Simulation summary

## hydroxylated monoclinic HfO2(-111), with 2.3 terminal OH and 2.3 bridging OH per nm², surface Hf atom (bonded to 6 O, and to N of the adsorbate; 2.0 Å below the adsorbate-free surface's top heavy atom) beside intact adsorbed SiH2(NMe2)2, coverage 0.76 per nm²
r²SCAN on r²SCAN+rVV10 geometries results
remark: a bond of the surface opens
ground-state QTAIM charge of Hf: 2.63 e
final-state partial charge on Hf from Bader analysis, including the charge of the core hole: 2.75 e